Calculations on Sr$_3$Mn$_2$FeO$_9$ [No. 156] with GGA-PBEsol yield a lattice constant a of 5.372 Å, a lattice constant c of 6.572 Å, a density of 5.789 g/cm³ and a mean distance to the nearest neighbour of 2.049 Å.
Calculations on C$_{18}$H$_{10}$Br$_2$N$_2$O$_4$ [No. 14] (at 0.5 GPa) with r2SCAN+D3(BJ) yield a lattice constant a of 11.81 Å, a lattice constant b of 4.775 Å, a lattice constant c of 14.23 Å, a density of 2.070 g/cm³, a mean distance to the nearest neighbour of 1.211 Å and a change in volume of -3.302 %.
With r²SCAN, we obtain for Mg$_2$La$_3$Sn [No. 65] (+2.4% uniaxial strain along [010]) a lattice constant a of 5.403 Å, a lattice constant b of 16.58 Å, a lattice constant c of 4.211 Å, a density of 5.143 g/cm³, a mean distance to the nearest neighbour of 3.405 Å and a shortest distance from La to its first shell of neighbours of 3.392 Å.
With r²SCAN, we obtain for Sc$_8$BiSbTe$_6$ [No. 42] (-1% uniaxial strain along [010]) a lattice constant a of 8.450 Å, a lattice constant b of 13.47 Å, a lattice constant c of 14.62 Å, a density of 5.808 g/cm³, a mean distance to the nearest neighbour of 2.941 Å and a shortest distance from Bi to its first shell of neighbours of 2.970 Å.
Calculations on Cs$_2$RbNbOF$_5$ [No. 107] with r²SCAN yield a lattice constant a of 6.672 Å, a lattice constant c of 9.351 Å, a density of 4.430 g/cm³ and a mean distance to the nearest neighbour of 2.310 Å.
With GGA-PBEsol, we obtain for NiRh3Co4 [P4mm] (-2.25% uniaxial strain along [110]) a lattice constant a of 2.571 Å, a lattice constant c of 14.04 Å, a density of 10.79 g/cm³, a mean distance to the nearest neighbour of 2.481 Å, a shortest distance from Ni to its first shell of neighbours of 2.551 Å and a longest distance from Ni to its first shell of neighbours of 2.587 Å.
With HSE, we obtain for Pt$_2$SnGeSe$_2$ [No. 4] (-3% biaxial strain in the (001) plane) a lattice constant a of 5.973 Å, a lattice constant b of 5.945 Å, a lattice constant c of 6.319 Å, a density of 10.95 g/cm³, a mean distance to the nearest neighbour of 2.484 Å and a shortest distance from Pt to its first shell of neighbours of 2.460 Å.
Calculations on Ti$_2$Co$_3$NiSiGe$_3$ [No. 1] (-1% uniaxial strain along [100]) with r²SCAN yield a lattice constant a of 5.127 Å, a lattice constant b of 5.186 Å, a lattice constant c of 5.640 Å, a density of 7.173 g/cm³, a mean distance to the nearest neighbour of 2.339 Å and a shortest distance from Ti to its first shell of neighbours of 2.775 Å.